Computed values

Q: What does PBE0-D3(BJ) give for gaseous Sr(hfac)2 (hfac: hexafluoroacetylacetonato)?
A: The Sr-O distance (centre to ligand) is 2.392 Å, the intrinsic atomic orbital charge on the central Sr is 1.85 e and the Bader charge on the central Sr is 1.73 e.